DFT results

We ran HSE06@PBE on the (010) surface of Rb4PdPtC4 (space group C2/m) (5.3 Å film) and found that its ionization energy is 2.1 eV.

When the (11-20) surface of InBNP (space group P3m1) (5.1 Å film) is calculated with PBE, the ionization energy is 4.9 eV.

We ran PBE on a (010) slab of Sr3P4 (space group Fdd2) (4.3 Å film) and found that its ionization energy is 3.2 eV.

When a (11-20) slab of ordered Ba0.5Ca0.5F2 (space group R-3m) (6.2 Å film) is calculated with PW91, the ionization energy is 6.3 eV.